First-principles data

* rearranged amorphous Si3N4 with F and NH, one impact of a neutral 50 eV Ar atom, incident at 55° from the normal, on a line that passes 0.90 Å from H 0.7 Å above the top and 0.89 Å from N at the top, slab at 0 K: r2SCAN molecular dynamics (remark: not checked against measurements; one trajectory, not a mean; a learned potential made the glass) final translational energy E_f of scattered Ar 8.94 eV, E_out/Ein for reflected Ar 17.9 %, kinetic energy of the NH ejected from the front 0.60 eV, exit angle of the NH ejected from the front (from the normal) 57 degrees, rotational and vibrational kinetic energy of the NH ejected from the front (as it comes clear) 0.11 eV, angle between the outgoing direction of the reflected Ar and the surface normal 57 °
* chlorinated m-HfO2(-111) with 2.3 on-top Cl and 6.9 bridge-site Cl per nm², one impact of a neutral 15 eV Ar atom, incident along the normal, aimed at a point 0.1 Å from the middle of the widest gap between the top atoms, on a line that passes 0.14 Å from O 0.6 Å below the top and 1.89 Å from Hf 0.1 Å below the top, slab at 0 K: r2SCAN molecular dynamics (remark: not checked against measurements; the total energy wasn't well conserved; one trajectory, not a mean) final translational energy E_f of scattered Ar 1.68 eV, E_out/Ein for reflected Ar 11.2 %
* clean MgO(100) surface, one impact of a neutral 50 eV Ar atom, incident along the normal, aimed at a point 0.1 Å from the highest Mg atom, on a line that passes 0.10 Å from Mg at the top and 0.09 Å from O 2.1 Å below the top, slab at 0 K: r2SCAN molecular dynamics (remark: not checked against measurements; one trajectory, not a mean) final translational energy E_f of scattered Ar 3.07 eV, E_out/Ein for reflected Ar 6.1 %, angle between the outgoing direction of the reflected Ar and the surface normal 4 °, angle between the incident and final velocities of the scattered Ar 176 °
* bare (100) face of Al, one impact of a neutral 25 eV Ar atom, incident along the normal, aimed at a point 0.1 Å from the highest Al atom, on a line that passes 0.10 Å from Al at the top and 1.90 Å from Al 2.1 Å below the top, slab at 0 K: r2SCAN molecular dynamics (remark: one trajectory, not a mean) final translational energy E_f of scattered Ar 1.47 eV, E_out/Ein for reflected Ar 5.9 %, angle between the outgoing direction of the reflected Ar and the surface normal 6 °, angle between the incident and final velocities of the scattered Ar 174 °
* single layer of WSe2, one impact of a neutral 25 eV Ar atom, incident along the normal, on a line that passes 1.12 Å from Se at the top and 1.16 Å from W 1.7 Å below the top, slab at 0 K: RPBE molecular dynamics (remark: not checked against measurements; one trajectory, not a mean) final translational energy E_f of scattered Ar 6.38 eV, E_out/Ein for reflected Ar 25.5 %